Calculated properties

In$_2$SnBi$_2$ (C2/m) was studied in G0W0 from r2SCAN, where its G0W0 electron lifetime at 2 eV equals 10.8 fs, its inelastic mean free path (IMFP) of 2 eV electrons from G₀W₀ equals 11.8 nm, its inelastic mean free path (IMFP) of 5 eV electrons from G₀W₀ equals 1.3 nm, its G0W0 quasiparticle lifetime of holes 2 eV below the Fermi level equals 8.4 fs and its inelastic mean free path (IMFP) of 2 eV holes from G₀W₀ equals 7.5 nm. Cu$_4$CdSn (F$\bar{4}$3m) was studied in G0W0 from r2SCAN, where its G0W0 electron lifetime at 2 eV equals 17.9 fs, its inelastic mean free path (IMFP) of 2 eV electrons from G₀W₀ equals 18.7 nm, its inelastic mean free path (IMFP) of 5 eV electrons from G₀W₀ equals 4.5 nm, its G0W0 quasiparticle lifetime of holes 2 eV below the Fermi level equals 21.3 fs and its inelastic mean free path (IMFP) of 2 eV holes from G₀W₀ equals 4.4 nm.